Crystal & Functional & Remark & ΔG_ads (harmonic approximation, 200 °C, 10 Pa) [eV] & ΔG_ads (harmonic approximation, 300 °C, 10 Pa) [eV] & ΔG_ads (harmonic approximation, 400 °C, 10 Pa) [eV] \\
\hline
NH3 on Pt(111) & rev-vdW-DF2 & this method missed its lab check on binding energies & -0.05 & 0.17 & 0.39 \\
CH3CHCHCCH adsorbed on Mo(321) & r2SCAN+rVV10//rev-vdW-DF2 & the same calculation in rev-vdW-DF2 missed its lab check on binding energies & -3.61 & -3.29 & -2.98 \\
Si-terminated IrSi(011) slab (axes b < a < c) carrying adsorbed NO & rev-vdW-DF2 & this method missed its lab check on binding energies & -0.33 & -0.07 & 0.18 \\
Al(CH3CH(CH3)O)I2 adsorbed on Al-terminated Al3Ti(110) & rev-vdW-DF2 & this method missed its lab check on binding energies & -1.44 & -1.14 & -0.84 \\
MoF4 on a tetragonal MoSi2(110) surface terminated by both Mo and Si atoms & optB88-vdW//rev-vdW-DF2 & the same calculation in rev-vdW-DF2 missed its lab check on binding energies & -2.55 & -2.25 & -1.95 \\
CH3OH on Co/Si-terminated CoSi(100) & r2SCAN+rVV10//rev-vdW-DF2 & the same calculation in rev-vdW-DF2 missed its lab check on binding energies; the slab's lower magnetic state isn't used & 0.21 & 0.45 & 0.68 \\
HF on Cu(111) & rev-vdW-DF2 & this method missed its lab check on binding energies & 0.72 & 0.90 & 1.07 \\
CH3NCH2 on N/Ti-terminated TiN(100) & rev-vdW-DF2 & this method missed its lab check on binding energies & 0.21 & 0.46 & 0.71 \\